Calculations on oxygen vacancy in amorphous indium–gallium–zinc oxide (In:Ga:Zn atomic ratio 4:1:1) (N = 174 atoms, sample 3) with HISS (remark: a learned potential made the glass; not checked against measurements) yield a CTL (+2/0) depth from the CBM, most stable site at each charge of 0.00 eV.